Calculated properties

In the lab, Nb (Im-3m) shows a mean surface energy of 2.21 J/m² (at melting point, in vacuum, zero creep). We ran EAM (force field) on Nb(111) (7.6-Å-thick slab) and found that its E_surf is 2.47 J/m². When Cd₃HgSTe₂Se (space group Cm) is calculated with HSE06@PBE, the calculated band-gap energy is 0.87 eV. When Fe₂Mn(0001) (space group P-3m1) (6.0-Å-thick slab) is calculated with DFT-PBEsol (remark: not the ground state; doubtful), the WF is 5.08 eV. We ran DFT (r2SCAN) on a neutral C vacancy (next to 1 Hf, 2 Nb and 3 Ta) in HfTa2NbC4 (space group C2/m) (32-atom cell) and found that its DOS near EF (about ±0.4 eV) is 0.300 states/eV per atom. We ran DFT-PBEsol on the (110) surface of MnCoPdNi (space group Pmm2) (8.5 Å film) and found that its WF is 4.85 eV. We ran r²SCAN+D3(BJ) on Cs₂MoTlF₆(110) (space group Fm-3m) (10.1-Å-thick slab) and found that its magnetic moment per atom is 0.30 μB/atom. When WAu (space group Pm-3m) is calculated with DFT (r2SCAN), the V/N is 16.6 Å³/atom. In the lab, bulk SiC (cubic, F-43m) shows a smallest direct gap of 6.0 eV (300 K). When 2H-SiC(10-10) (space group P6₃mc) (5.4 Å film with H-terminated surfaces) is calculated with DFT (LDA), the calculated lowest direct bandgap is 3.455 eV.